Calculated properties

PBE run on In2Ge2O7 in Fd-3m, +1% biaxial strain in the (110) plane, other dimensions held finished: electron effective mass = 0.15 m_e
PW91 run on cubic In3Bi in Fm-3m, No. 225 (remark: doubtful) finished: mean Fermi speed = 9.699 10⁵ m/s
B3LYP run on ZnSc2O4 spinel, biaxial ε∥ = -2%, (001) plane finished: calculated bandgap energy = 5.23 eV
LDA run on orthorhombic Ta2Si2CGe3 in Cmm2, No. 35 finished: crystal density = 8.594 g/cm³, mean nearest-neighbor separation = 2.273 angstrom, cell parameter a = 8.516 angstrom, b lattice parameter = 16.07 angstrom, unit-cell parameter c = 3.660 angstrom, first-shell ⟨d⟩ at the Ta site = 2.335 angstrom